DFT results

We ran r2SCAN+rVV10 on AgSbSCl2 (Cmcm, No. 63) and found that its first-neighbor distance r(Ag–S) is 2.45 Å, its first-neighbor distance r(Sb–S) is 2.57 Å and its first-neighbor distance r(Sb–Cl) is 2.72 Å.

We ran r2SCAN on Ga4Cr (Im-3m, No. 229) and found that its first-neighbor distance r(Cr–Ga) is 2.42 Å.

We ran r2SCAN+rVV10 on CuSr (R-3m, No. 166) and found that its Cu–Cu nearest-neighbor distance is 2.47 Å and its first-neighbor distance r(Sr–Cu) is 3.17 Å.

We ran r2SCAN+rVV10 on C18H6F6N2O4 (P21/c, No. 14) and found that its first-neighbor distance r(C–H) is 1.08 Å, its first-neighbor distance r(C–O) is 1.20 Å, its first-neighbor distance r(C–N) is 1.27 Å, its first-neighbor distance r(C–F) is 1.33 Å and its C–C nearest-neighbor distance is 1.38 Å.

When chalcopyrite ZnGeAs2 is calculated with r2SCAN, the first-neighbor distance r(Ge–As) is 2.44 Å and the first-neighbor distance r(Zn–As) is 2.45 Å.

When tetragonal LaVO4 (I41/amd) is calculated with r2SCAN, the first-neighbor distance r(V–O) is 1.71 Å and the first-neighbor distance r(La–O) is 2.47 Å.

We ran r2SCAN+rVV10 on WFeTe2 (P3m1, No. 156) and found that its first-neighbor distance r(Fe–W) is 2.39 Å and its first-neighbor distance r(Fe–Te) is 2.49 Å.

We ran r2SCAN+rVV10 on NaGeAsS4 (Cmcm, No. 63) and found that its first-neighbor distance r(Ge–S) is 2.16 Å, its first-neighbor distance r(As–S) is 2.28 Å and its first-neighbor distance r(Na–S) is 2.84 Å.

We ran r2SCAN+rVV10 on CoGeTe3 (R-3, No. 148) and found that its Ge–Ge nearest-neighbor distance is 2.39 Å and its first-neighbor distance r(Co–Te) is 2.59 Å.

We ran r2SCAN on Cu2SrO4 (I41/a, No. 88) and found that its first-neighbor distance r(Cu–O) is 1.83 Å and its first-neighbor distance r(Sr–O) is 2.54 Å.

When RhZrP (Pnma, No. 62) is calculated with r2SCAN, the first-neighbor distance r(Rh–P) is 2.42 Å and the first-neighbor distance r(Zr–P) is 2.70 Å.

We ran r2SCAN on Cr3N2 (R-3c, No. 167) and found that its first-neighbor distance r(Cr–N) is 1.97 Å.

When CrSe2 (P63/mmc) is calculated with r2SCAN+rVV10, the first-neighbor distance r(Cr–Se) is 2.47 Å.

We ran r2SCAN+rVV10 on Al2CuAgTe4 (I-4, No. 82) and found that its first-neighbor distance r(Cu–Te) is 2.58 Å, its first-neighbor distance r(Al–Te) is 2.62 Å and its first-neighbor distance r(Ag–Te) is 2.75 Å.

When PuCrO3 (Pnma, No. 62) is calculated with r2SCAN, the first-neighbor distance r(Cr–O) is 1.96 Å and the first-neighbor distance r(Pu–O) is 2.36 Å.

When ZrBr (R-3m, No. 166) is calculated with r2SCAN+rVV10, the first-neighbor distance r(Zr–Br) is 2.77 Å.

When Re2N (P63/mmc, No. 194) is calculated with r2SCAN, the first-neighbor distance r(Re–N) is 2.17 Å.

We ran r2SCAN on Mg2GeO4 (Fd-3m, No. 227) and found that its first-neighbor distance r(Ge–O) is 1.78 Å and its first-neighbor distance r(Mg–O) is 2.06 Å.

We ran r2SCAN on α-Ca(BH4)2 (Fddd) and found that its first-neighbor distance r(B–H) is 1.21 Å and its first-neighbor distance r(Ca–H) is 2.31 Å.

When Ti3ZrPb4O12 (I4mm, No. 107) is calculated with r2SCAN, the first-neighbor distance r(Ti–O) is 1.74 Å, the first-neighbor distance r(Zr–O) is 1.96 Å and the first-neighbor distance r(Pb–O) is 2.46 Å.

We ran r2SCAN+rVV10 on Ce2SiI2 (P-3m1, No. 164) and found that its first-neighbor distance r(Ce–Si) is 3.02 Å and its first-neighbor distance r(Ce–I) is 3.26 Å.

We ran r2SCAN+U on Cr4KO8 (I4/m, No. 87) and found that its first-neighbor distance r(Cr–O) is 1.87 Å and its first-neighbor distance r(K–O) is 2.89 Å.

When Cu2Ba2Si (R-3m, No. 166) is calculated with r2SCAN+rVV10, the first-neighbor distance r(Cu–Si) is 2.43 Å and the first-neighbor distance r(Ba–Cu) is 3.12 Å.

We ran r2SCAN on MgSc2S4 (Fd-3m) and found that its first-neighbor distance r(Mg–S) is 2.45 Å and its first-neighbor distance r(Sc–S) is 2.59 Å.

When Ag3Ga2AlSe6 (I-4) is calculated with r2SCAN, the first-neighbor distance r(Al–Se) is 2.40 Å, the first-neighbor distance r(Ga–Se) is 2.42 Å and the first-neighbor distance r(Ag–Se) is 2.65 Å.

We ran r2SCAN on Mo10Ag6O33 (P-1, No. 2) and found that its first-neighbor distance r(Mo–O) is 1.70 Å and its first-neighbor distance r(Ag–O) is 2.27 Å.

We ran r2SCAN on TaAgS3 (Cmcm, No. 63) and found that its first-neighbor distance r(Ag–S) is 2.44 Å and its first-neighbor distance r(Ta–S) is 2.53 Å.

When SrRuO3 (R-3c) is calculated with r2SCAN, the first-neighbor distance r(Ru–O) is 1.99 Å and the first-neighbor distance r(Sr–O) is 2.50 Å.

We ran r2SCAN+rVV10 on Fe2Y5Te2 (Cmcm, No. 63) and found that its Fe–Fe nearest-neighbor distance is 2.34 Å, its first-neighbor distance r(Y–Fe) is 2.88 Å and its first-neighbor distance r(Y–Te) is 3.14 Å.

We ran r2SCAN on Zr6SiSb2 (P-62m) and found that its first-neighbor distance r(Zr–Si) is 2.69 Å and its first-neighbor distance r(Zr–Sb) is 2.93 Å.

When Sb3O4F (P21/c, No. 14) is calculated with r2SCAN, the first-neighbor distance r(Sb–O) is 1.97 Å and the first-neighbor distance r(Sb–F) is 2.07 Å.

When AlZn2CuSe4 (I-42m, No. 121) is calculated with r2SCAN, the first-neighbor distance r(Al–Se) is 2.40 Å, the first-neighbor distance r(Cu–Se) is 2.42 Å and the first-neighbor distance r(Zn–Se) is 2.45 Å.